Simulation summary

With scalar-relativistic CCSD(T), we obtain for a free pair of neutral osmium and iridium atoms (lowest electronic state found, relative to the separated-atom limit) (remark: not checked against measurements) an interaction energy (0.45 Å apart) of 7683.2 eV, an interaction energy (0.5 Å apart) of 5382.3 eV and an interaction energy (1 Å apart) of 301.5 eV.
With r2SCAN+rVV10, we obtain for Mg_5/SiO₂(101) (α-cristobalite, 2.4 OSiMe3 nm⁻², 2.4 OH nm⁻²) (non-reacted adsorption configuration) (remark: this method missed its lab check; may include a change of the surface itself; an atom lies within the surface; rests on an intact structure that is metastable against reacting with the surface; the flat form isn't level) an energy of the heaped or upright form less the flat-lying form of -0.92 eV.
Calculations on antisite boron on the nitrogen sublattice paired with a carbon-on-nitrogen substitution in h-BN [P6₃/mmc, #194] (at the measured lattice, charge +3, atom: C with 4 B at 1.54 to 1.59 Å, part of the defect) with HSE06 ΔSCF on r2SCAN geometries (remark: such values missed their lab check) yield a core-level C 1s binding-energy shift (relative to C on N's site at charge -1) of 6.25 eV.
Calculations on O on Sb's site at the Al core of the 90° Shockley partial in AlSb [F-43m] (Burgers vector 1/6⟨112⟩, line along ⟨110⟩, glide plane (111), core structure: glide set, with the double-period reconstruction, one defect per 17.5 Å of line) with HSE06 on r2SCAN geometries (remark: the same calculation in r2SCAN missed its lab check in Si; the core shifts or is rebuilt, so it depends on the defects' spacing; includes the potential of a charged line, which depends on the cell) yield a binding energy to the dislocation (positive if they attract, Fermi level at mid-gap, charge +1 at the core and -1 in the bulk) of 1.04 eV, a binding energy to the dislocation (positive if they attract, charge +1) of 1.36 eV and a binding energy to the dislocation (positive if they attract, charge -1) of 0.97 eV.
With DFT-PBEsol, we obtain for the band of the antisymmetric deformation of CH3 bonded to Sn (6 modes per cell) at the reacting site before the step O-SnMe3* + H2O → O-SnMe2(OH)* + CH4 (earlier: SnMe4 binds at O-H and loses Me as CH4) on amorphous InGaZnO₄ surface with 6.9 OH groups per nm² (slab model with a cell area of 1.2 nm²) (remark: not checked against measurements; one small patch, and a learned potential made the glass) an infrared intensity (per cell, field normal to the surface) of 7.8 km/mol.
With DFT-r2SCAN, we obtain for an O atom (neighbours Ga at 1.88 Å (which has 5 O), In at 2.11 Å (6 O), In at 2.11 Å (6 O); 3.14 Å from the defect) at interstitial H (charge -1; as H on metal; nearest metals In at 1.8 Å, Ga at 2.5 Å, Ga at 2.8 Å, Ga at 2.9 Å and Ga at 3.0 Å) in amorphous In-Ga oxide (In:Ga = 2:1) (remark: not checked against measurements; a learned potential made the glass; usually not the lowest form at this charge; includes a lasting rearrangement of the glass; without the cell's charged background, about 0.2 eV higher per unit of positive charge; with the core hole its sign may differ) an initial-state O 1s binding-energy shift (relative to its element's mean in the defect-free film) of -0.46 eV and an initial-state O 1s binding-energy shift (relative to the same atom without the defect) of -0.55 eV.
With DFT-HSE06, we obtain for an aluminum-on-gallium substitution paired with a calcium-on-gallium substitution in wurtzite GaN [P6₃mc, #186] (charge 0, spin 1/2, about C1 symmetry, nucleus: Al with 4 N at 1.84 to 1.91 Å, part of the defect, 5.34 Å from the atom with the most spin) (remark: the isotropic part lacks core polarization) a principal ²⁷Al hyperfine value (smallest in size) of -0.03 MHz, a principal ²⁷Al hyperfine value (middle in size) of -0.45 MHz and a principal ²⁷Al hyperfine value (largest in size) of -0.46 MHz.
With optB88-vdW on rev-vdW-DF2 geometries, we obtain for an ordered monolayer of the carboxylic acid C13H26O2 (R-COOH → RCOO* + ½ H2, R = dodecyl) on bare Ir(111) surface (areal density 4.49 nm⁻², 2-molecule supercell) (remark: not checked against measurements; a thicker slab probably binds a little more strongly) a reaction energy per molecule (from the uncoated surface and the gas, negative if favourable) of -2.23 eV.
With LAK on r2SCAN geometries, we obtain for a Ga atom (neighbours O at 1.81, 1.83 and 1.88 Å; H at 1.56 Å; nearest metal Ga at 2.78 Å; 1.56 Å from the defect) at interstitial H (charge -1; as H on metal; nearest metals Ga at 1.6 Å, Ga at 2.3 Å, Ga at 2.5 Å, Ga at 2.7 Å and Ga at 3.0 Å) in non-crystalline In–Ga–Zn oxide with [In]:[Ga]:[Zn] = 2:3:1 (remark: such values missed their lab check; a learned potential made the glass; usually not the lowest form at this charge) a quadrupole coupling C_Q of ⁷¹Ga of -17.8 MHz and a field-gradient asymmetry η of 0.56.
Calculations on an ordered monolayer of the thiol C12H26S (R-SH → RS* + ½ H2, R = dodecyl) on bare RuAl(110) (3.19 molecules per nm², 2 per cell) with rev-vdW-DF2 (remark: not checked against measurements; r2SCAN+rVV10's magnetism here may be an artefact) yield a reaction energy per molecule (from the uncoated surface and the gas, negative if favourable) of -2.98 eV, a reaction energy per area (from the uncoated surface and the gas, negative if favourable) of -9.5 eV/nm² and a work function of the uncoated surface of 4.95 eV.
Calculations on a Zn atom (bonded to 5 O; 3.56 Å from the defect) at interstitial H (charge +1; as a hydroxyl; nearest metals Ga at 2.5 Å, In at 2.6 Å, In at 2.8 Å, In at 3.1 Å and In at 3.3 Å) in amorphous In-Ga-Zn oxide (In:Ga:Zn = 3:2:1) with HSE06 on r2SCAN geometries (remark: such values missed their lab check; a learned potential made the glass) yield a quadrupole coupling C_Q of ⁶⁷Zn of -7.1 MHz.
Calculations on La on Hf's site next to Zr on Hf's site in monoclinic HfO2 [P21/c] (charge +2, spin 3/2, about C1 symmetry, nucleus: O with 1 Zr at 2.10 Å, 2 Hf at 2.10 to 2.24 Å and 1 O at 2.31 Å, 8.02 Å from the atom with the most spin) with DFT-HSE06 yield a principal ¹⁷O hyperfine value (smallest in size) of 4.44 MHz, a principal ¹⁷O hyperfine value (middle in size) of 4.98 MHz, a principal ¹⁷O hyperfine value (largest in size) of -63.3 MHz and a core-polarization part of the isotropic ¹⁷O hyperfine coupling of 19.5 MHz.
Calculations on a scandium-on-hafnium substitution in HfZrO₄ (hafnium zirconium oxide) [Pc, #7] (M_tot = 1 μ_B at q = 0, M_tot = 0 μ_B at q = -1) with DFT-HSE06 (remark: the same atoms are lower as another defect; the host also self-traps holes; such energies were too low in their lab check) yield a vertical photoionization energy (hole release from charge 0) of 2.02 eV.
Calculations on an arsenic-on-oxygen substitution in Dy₂O₃ (dysprosium oxide) [Ia3̄, #206] with DFT-r2SCAN yield a Bader charge of the As atom (defect charge +7) of 2.69 e.
Calculations on the aqueous oxidation of the Si-Si bond of SiF-Si at a corner of a ten-atom cage cut from silicon and capped with H, as on a (111) face (a cluster model of silicon) by peracetic acid with HF (stepwise oxidation mechanism, with 3 additional explicit waters, etchant as a preformed complex at 1 M) with LC-ωPBE-D3(BJ)/SMD//B3LYP-D4 (remark: this method missed its lab check; the change with temperature is unreliable) yield a log10 of the Eyring rate per bond in s⁻¹ (80 °C, 1 mol/L of preassociated etchant) of -3.9.
With r2SCAN+rVV10, we obtain for (Dy + F)-doped rutile TiO₂ (16-f.u. cell, 1 Ti replaced with Dy, 1 O replaced with F) (space group Cm, lowest-energy configuration sampled, fully relaxed at zero pressure, a ≤ b in the parent rutile frame) (remark: not checked against measurements; the rutile cell can't hold a distortion that may lower it) a lattice constant a of 4.617 Å, a lattice constant b of 4.618 Å, a lattice constant c of 2.998 Å, a volume per formula unit of 31.95 Å³ and a largest deviation of a cell angle from 90° of 1.2 degrees.
With PBE0-D3(BJ)//ωB97X-D3(BJ), we obtain for the product complex of the gas-phase protolysis MnCp2 + HCOOH → Mn(HCOO)Cp + CpH (sextet) (remark: not checked against measurements; a ground state's spin is unsure) an enthalpy at 298 K relative to the separated reactants of -69.4 kJ/mol.
Calculations on the gas-phase dissociative electron attachment e⁻ + HfH(NMe2)2 → Hf(NMe2)2 + H⁻ with CCSD(T)//ωB97X-D3(BJ) (remark: not checked against measurements) yield a thermochemical threshold energy at 0 K of 2.10 eV.
Calculations on an O atom (bonded to 4 Zn; 2.97 Å from the defect) (the higher in shift of 2 such) at an O vacancy holding one H (charge +1; as H on metal; the missing O was bonded to 4 Zn; nearest metals Zn at 1.9 Å, Zn at 2.0 Å, Zn at 2.0 Å, Zn at 2.6 Å and In at 3.0 Å) in non-crystalline In-Zn oxide of metal composition In:Zn = 1:5 with DFT-r2SCAN (remark: not checked against measurements; a learned potential made the glass; without the cell's charged background, about 0.2 eV higher per unit of positive charge; with the core hole its sign may differ) yield an initial-state O 1s binding-energy shift (relative to its element's mean in the defect-free film) of 0.51 eV and an initial-state O 1s binding-energy shift (relative to the same atom without the defect) of 0.18 eV.
Calculations on the gas-phase dissociation La(NH2)(OEt)2 → La(NH2)(OEt) + OEt with CCSD(T)//ωB97X-D3(BJ) (remark: not checked against measurements; a structure keeps a stray imaginary mode) yield a bond dissociation energy at 0 K of 4.73 eV.
Calculations on a sulfur-on-carbon substitution paired with nitrogen in an interstitial position in 4H-SiC [P6₃mc, #186] (polytype 4H, defect charge +1, local symmetry C1) with PBEsol at r2SCAN's lattice yield a bond length N-C (at the defect) of 1.418 Å.
With HISS, we obtain for interstitial H near the SiO₂/4H-SiC interfaces on both polar faces (model 3) (1.2 Å into the amorphous SiO₂ from interface 1, the Si face, (0001), of 4H-SiC against SiO₂, bonded to 1 C at charge +1, bonded to 1 Si at charge -1) (remark: one site in one model; the same calculation in HSE06 missed its lab check) a transition level above valence band of 4H-SiC (+1/0) of 2.05 eV and a transition level above valence band of 4H-SiC (0/-1) of 3.16 eV.
Calculations on an As3≡Ga• dangling bond near the Al₂O₃/In₀.₅Ga₀.₅As(110) interface (1.2 Å into the In0.5Ga0.5As from interface 1, the upper (110) face of In0.5Ga0.5As against Al2O3, total charge 0, reaction: Ga• + H2 → Ga-H + H) with RPBE (remark: one path at one site in one model; the released atom ends up bonded, not free; not checked against measurements) yield an energy of the initial state relative to the neutral dangling bond alone and H2 in the gas of 0.51 eV.
With harmonic transition-state theory on rev-vdW-DF2, we obtain for the reaction (CH3)2NNH2* → N(CH3)2* + NH2* on Ru(0001) precovered with 3.1 Me-amd per nm² (1.59 nm² cell, Me-amd: N,N'-dimethylacetamidinate) (remark: this method missed its lab check on clean surfaces' barriers; the barrier may be too high, as the path starts above the reactants' lowest state; may be too fast, as any rise to the separated fragments isn't counted) a log10 of the forward rate constant in s⁻¹ (200 °C) of 1.9, a log10 of the forward rate constant in s⁻¹ (300 °C) of 3.7, a log10 of the forward rate constant in s⁻¹ (400 °C) of 5.0 and a log10 of the reaction probability per collision from the gas (300 °C, if the layer doesn't block it) of -11.3.